Computed values

formula	system	method	remark	ν̃_harm [1/cm]
SiO2(101) (α-cristobalite, 4.9 single silanols/nm²)	band of the bend of OH bonded to Si (mixed with the skeletal bend at CH bonded to two C and Hf; the lower in wavenumber of 2 such; one mode per cell) at the reacting site after the step O-H* + Hf(MeCp)2Me(OMe) → O-Hf(MeCp)2(OMe)* + CH4, 1.6 nm² cell	r²SCAN+rVV10	such values missed their lab check in r2SCAN+rVV10; the product may have lower forms	874